First-principles data

| formula | symmetry | system | theory | remark | result |
|---|---|---|---|---|---|
| TaNb3N4 | P-6m2, No. 187 | - | DFT (PBEsol) | - | density of states within about 0.2 eV of the Fermi level 0.193 states/eV per atom |
| L12 ScIn3 | Pm-3m | (111) surface, 5.1 Å film | DFT (PBE) | doubtful | density of states within about 0.2 eV of the Fermi level 0.989 states/eV per atom |
| hcp Re | P63/mmc | (11-20) surface, 9.7 Å film | r2SCAN+SOC | - | density of states within about 0.2 eV of the Fermi level 0.662 states/eV per atom |
| MoRu3 | P63/mmc | (0001) surface, 12.9 Å film | DFT (LDA) | - | density of states within about 0.2 eV of the Fermi level 0.939 states/eV per atom |
| AuCu5 | - | (001) film, about 13 Å thick ({111} on the underlying cubic axes), with Zn for the outermost Cu | DFT (PBE) | doubtful | density of states within about 0.2 eV of the Fermi level 0.357 states/eV per atom |
| NiAg3 | Pm-3m, No. 221 | (111) surface, 11.3 Å thick film | DFT (PBEsol) | doubtful | density of states within about 0.2 eV of the Fermi level 0.523 states/eV per atom |
| PtSeTe | P3m1, No. 156 | (11-20) surface, 9.8 Å thick film | DFT (PBE) | doubtful | density of states within about 0.2 eV of the Fermi level 0.372 states/eV per atom |
| body-centered cubic molybdenum | - | (111) surface, 7.3 Å thick film | DFT (PBE) | - | density of states within about 0.2 eV of the Fermi level 0.963 states/eV per atom |
| MnFeGe2 | P2_1, No. 4 | (100) surface, 4.6 Å thick film | DFT (PBE) | - | density of states within about 0.2 eV of the Fermi level 0.718 states/eV per atom; spin polarisation near the Fermi level -31.07 %; largest spin moment on one atom 2.681 μB |
| Ni2TlS2 | I4/mmm, No. 139 | (100) surface, 5.6 Å thick film | DFT (PBEsol) | - | density of states within about 0.2 eV of the Fermi level 0.871 states/eV per atom |
| NiSi | Pmmn | (010) surface, 11.5 Å film | vdW-DF2 | - | density of states within about 0.2 eV of the Fermi level 0.367 states/eV per atom |
| TiMoPt2Ni2 | Cm | (010) surface, 4.1 Å film | DFT (r2SCAN) | - | density of states within about 0.2 eV of the Fermi level 1.082 states/eV per atom |
| hexagonal molybdenum phosphide | - | (11-20) surface, 11.3 Å thick film | DFT (LDA) | - | density of states within about 0.2 eV of the Fermi level 0.755 states/eV per atom |
| YGaPb | P-62m, No. 189 | (10-10) surface, 13.3 Å thick film | DFT (LDA) | doubtful | density of states within about 0.2 eV of the Fermi level 0.661 states/eV per atom |
| Cu3Al | Pmmn | - | revPBE | - | density of states within about 0.2 eV of the Fermi level 0.333 states/eV per atom |
| HfSeTe | P3m1, No. 156 | sheet, 1-layer | DFT (LDA) | - | density of states within about 0.2 eV of the Fermi level 0.291 states/eV per atom |
| FeNiB2 | P21/m | - | PW91 | - | density of states within about 0.2 eV of the Fermi level 0.388 states/eV per atom |
| vanadium(III) chloride | R-3, No. 148 | sheet, 2 layers thick | PBE+D3(BJ) | - | density of states within about 0.2 eV of the Fermi level 0.958 states/eV per atom; spin polarisation near the Fermi level 100 %; largest spin moment on one atom 1.793 μB |
| platinum digermanide | - | (010) film, slab thickness of about 12 Å | DFT (PBE) | - | density of states within about 0.2 eV of the Fermi level 0.480 states/eV per atom |
| AgPb | Pm-3m, No. 221 | - | DFT (PBE) | - | density of states within about 0.2 eV of the Fermi level 0.371 states/eV per atom; mean Fermi velocity 10.78 10⁵ m/s; shear modulus (Hill average) 7.01 GPa; Young's modulus (Hill average) 20.13 GPa; elastic constant C11 56.49 GPa; elastic constant C12 51.07 GPa |
| palladium(II) selenide | P6_3/mmc, No. 194 | (11-20) surface, 5.7 Å thick film | DFT (r2SCAN) | - | density of states within about 0.2 eV of the Fermi level 0.503 states/eV per atom |
| MnFe2Co | P4mm, No. 99 | (110) surface, 4.0 Å thick film | DFT (PBEsol) | - | density of states within about 0.2 eV of the Fermi level 1.079 states/eV per atom; spin polarisation near the Fermi level -54.24 %; largest spin moment on one atom 3.657 μB |
| BiTaS2Se2 | Cm, No. 8 | sheet, 2 layers thick | PBE+D3(BJ) | doubtful | density of states within about 0.2 eV of the Fermi level 0.261 states/eV per atom |
| La2PI2 | P-3m1, No. 164 | sheet, 3 layers thick | PBE+D3(BJ) | - | density of states within about 0.2 eV of the Fermi level 0.366 states/eV per atom |